Compound; Symmetry; Case; Theory; Result
rhombohedral K4ZnAs2; R-3m; temperature: 300, mass of: Zn, mass: 200.6; Boltzmann equation in r²SCAN+rVV10, with Zn's mass set to 200.6; "average lattice thermal conductivity at 300 K (BTE, r2SCAN) with the atomic mass of one element changed 1.26 W/m-K; lattice thermal conductivity along the most conductive direction at 300 K (BTE, r2SCAN, atomic mass of one element changed) 1.32 W/m-K; r2SCAN BTE phonon thermal conductivity κ_ph in the direction of poorest heat conduction at 300 K, with one element assigned a different mass 1.23 W/m-K; lattice thermal conductivity anisotropy κ_max/κ_min at 300 K with one element's mass changed (BTE, r2SCAN) 1.07; r2SCAN BTE isotope-pure κ_ph at T = 300 K, averaged over directions, with one element assigned a different mass 1.27 W/m-K; mean phonon Γ/ω at 300 K (r2SCAN BTE, atomic mass of one species altered) 3.68 %"
monoclinic Sr2RuTaO6; P2_1/c; (110) facet; r2SCAN meta-GGA; E_surf 1.41 J m⁻²
monoclinic Ca5ScO6; C2/m; -; phonons alone in PBEsol, at 300 K; electron mean free path λ (300 K) 11.0 nm
orthorhombic Sr3Mg3Hg8; Immm; -; r2SCAN meta-GGA; "plasma energy ħω_p (r2SCAN) 3.77 eV; r2SCAN resistivity of a square wire of width 8 nm at 300 K 52.8 uOhm cm; phonon-limited resistivity at 77 K from the Ziman formula (r2SCAN) 9.81 uOhm cm; τ_Drude (300 K, r2SCAN) 7.9 fs; r2SCAN relative temperature coefficient of the electron-phonon resistivity, d(ln ρ)/dT, at 300 K 0.341 % per K; maximum-to-minimum directional resistivity ratio 1.50"